When cubic SrTiO3 is calculated with r²SCANh, the theoretical energy band gap is 3.11 eV. Experimentally, SrTiO3 (Pm-3m) has a band gap of 3.2 eV (bulk). We ran r²SCAN on orthorhombic As2O5 and found that its magnetization M is 0.00 Bohr magnetons per atom.